Computed values

Compound; Symmetry; Theory; V/N [Å3/atom]
Mg2B (magnesium boride); P-3m1; r2SCAN meta-GGA; 16